Cu4TeSeS2 (P1) was studied in HSE06 (remark: doubtful: it includes the strain energy of another functional's geometry), where its heat of formation equals -0.12 eV atom⁻¹.
Within PBEsol, CoRuNi2Si2 (Pmn21) is found to have a heat of formation of -0.55 eV atom⁻¹.
Within HSE06, the As(Sb) defect in C₂PSbSc₄ (#187) (1 out of 4) is found to have a density of states within about 0.4 eV of the Fermi energy of 0.177 states/eV per atom.
The Au(Cu) defect in AsCuPd₂ (#225) (1 out of 8) was studied in BEEF-vdW, where its density of states within about 0.4 eV of the Fermi energy equals 0.433 states/eV per atom.